| Compound | Space group | Case | Theory | Ionization potential [eV] |
|---|---|---|---|---|
| (1 0 0) Ga3P2As surface | I-4m2 | thickness t = 3.9 Å | HSE06@PBE | 5.74 |